Simulation summary

Crystal & Case & Method & Remark & Result \\
\hline
the reaction CHCOH* → CCOH* + H* on Al/Cu-terminated η2-CuAl(001) (axes b < c < a) & - & harmonic transition-state theory on rev-vdW-DF2 & this method missed its lab check on barriers & log10 of the forward rate constant in s⁻¹ at 200 °C -2.2; log10 of the forward rate constant in s⁻¹ at 300 °C 0.4; log10 of the forward rate constant in s⁻¹ at 400 °C 2.3; log10(k$_{rev}$/s⁻¹) at 300 °C, per site at unit coverages 4.1; log10 of the fraction of gas-phase collisions with the surface that lead to reaction at 300 °C 0.0 \\
gas-phase ion-pair formation e⁻ + IrCp(NCMe) → Ir(NCMe)⁺ + Cp⁻ + e⁻ & NCMe: acetonitrile & B2GP-PLYP-D3(BJ)//ωB97X-D3(BJ) & not checked against measurements & thermodynamic energy threshold E$_{thr}$ at 0 K 10.12 eV \\